Calculated properties

Compound & System & Functional & Remark & ¹⁷O QCC (C_Q) [MHz] & Quadrupolar asymmetry \\
\hline
amorphous gallium zinc oxide with an atomic Ga:Zn ratio of 2:1 & O atom (neighbours Ga at 1.85 Å (which has 5 O), Zn at 1.89 Å (4 O), Ga at 1.97 Å (4 O); 2.52 Å from the defect) at an O vacancy holding one H (charge +1; as H on metal; the missing O was bonded to 2 Ga and 1 Zn; nearest metals Ga at 1.6 Å, Zn at 1.9 Å, Ga at 2.1 Å, Zn at 3.4 Å and Zn at 3.7 Å) & DFT-r2SCAN & such values missed their lab check; a learned potential made the glass & 4.87 & 0.59 \\